Simulation summary

Crystal & System & Method & Remark & Result \\
\hline
one K atom on free-standing pristine monolayer 1H-MoS2 & - & rev-vdW-DF2 on r2SCAN+rVV10 geometries & not checked against measurements & penetration barrier through the sheet from the landing site 10.35 eV \\
Ru (0001), bare & reaction [C4H9S]* + MoCl5 → Cl* + [C4H9S]MoCl4 at a full inhibitor layer of butanethiol (bound by BuSH → C4H9S* + ½ H2; 5.7 per nm²), 10 Pa gas pressure, 1.57 nm² cell & transition-state theory on rev-vdW-DF2//r2SCAN+rVV10 & not checked against measurements; each molecule is taken to wait as the bound ion; from a constrained structure, not a true saddle; the adsorbed precursor is ionized, so this holds only at about one per cell; the top may be a constrained point on the way into the layer; with estimated vibrations & log10 of the surface reaction rate constant relative to the adsorbed state, k in s⁻¹, T = 400 °C -7.7 \\
underdense amorphous InGaZnO$_4$ of density 5.53 g/cm³ & Ga atom (bonded to 4 O; 3.66 Å from the defect) at an O vacancy (charge 0; the missing O was bonded to 2 In and 1 Ga; nearest metals Ga at 1.2 Å, In at 1.8 Å, In at 2.6 Å, Ga at 3.3 Å and Zn at 3.6 Å) & DFT (r2SCAN) & not checked against measurements; a learned potential made the glass; with the core hole its sign may differ & initial-state Ga 1s core-level binding energy shift relative to the Ga average in the defect-free film -0.10 eV; ΔE$_B$(Ga 1s, initial state) with respect to the same site in the defect-free cell -0.31 eV \\
polar o-HfO$_2$ with 12.5% of the cations replaced by Fe and 3.12% of the O sites left vacant as compensation & 0 GPa, Hf$_{28}$Fe$_4$O$_{62}$ quasirandom supercell, single configuration, single domain, 1-axis on the long axis, 3-axis on the polarization vector as defined from cubic fluorite & r2SCAN+rVV10 & not checked against measurements & elastic constant C$_{11}$ 320 GPa; elastic constant C$_{22}$ 369 GPa; elastic constant C$_{33}$ 371 GPa; elastic constant C$_{23}$ 122 GPa; elastic constant C$_{13}$ 88 GPa; elastic constant C$_{12}$ 120 GPa \\
protonolysis reaction WF$_6$(g) + N$_2$H$_4$(g) → W(NH$_2$NH)F$_5$(g) + HF(g) & - & PBE0-D3(BJ)//ωB97X-D3(BJ) & the same calculation in ωB97M-V missed its lab check on activation energies & H(TS) − H(separated reactants) at 298 K on the singlet (S = 0) surface 65.0 kJ mol⁻¹ \\
the reaction RuO4* → RuO3* + O* on Al-terminated RuAl(100) precovered with 22.3 Ru per nm² & 1.07 nm² cell & harmonic transition-state theory on rev-vdW-DF2 & this method missed its lab check on clean surfaces' barriers; the surface itself rearranges; the layer rearranges into a lower form than its reference; the layer is metastable; may be too fast, as any rise to the separated fragments isn't counted & log10 of the reactive sticking coefficient at 300 °C 0.0 \\
alpha-quartz silicon dioxide & H$_{i}$, charge -1, atom: Si with 1 H at 1.51 Å and 4 O at 1.67 to 1.75 Å, 1.5 Å from the defect & PBEsol ΔSCF on r2SCAN geometries & such values missed their lab check; the frozen core may make Si's shifts 10 to 20% too large & E$_B$(Si 2p) − E$_B$(Si 2p, perfect crystal) -2.32 eV \\
W substituting for Al at the Σ3 (112)[1-10] symmetric tilt grain boundary in IrAl with the CsCl structure & areal solute density 1/0.88 nm⁻² & RPBE & not checked against measurements & solute segregation energy to the energetically preferred site from a substitutional site in bulk IrAl (negative if bound) -1.34 eV \\